{"formula": "tetragonal NH₄BC₄N₄", "sg": "I4₁/a, #88", "xc": "r2SCAN+rVV10", "m_e* (∥ ab) [mₑ]": 13, "m_e*[001] [mₑ]": 27}
{"formula": "Ho2Si2O7", "sg": "P-1", "xc": "r²SCAN", "hole effective mass at 11° from the normal to the ac plane [mₑ]": 7.7, "valence-band hole effective mass at an angle of 10° to a [mₑ]": 18}
{"formula": "triclinic Bi6 Mg1 Nb3 O18", "sg": "P1, #1", "xc": "r²SCAN", "valence-band hole effective mass at an angle of 10° to a [mₑ]": 1.9, "m_h* (10° from b) [mₑ]": 8.8}
{"formula": "Y2GaSi3", "sg": "Imm2", "xc": "r²SCAN", "hyperbolic bandwidth [eV]": 0.00, "mean imaginary dielectric constant ε₂ due to interband transitions at wavelengths of 800 to 2500 nm": 37}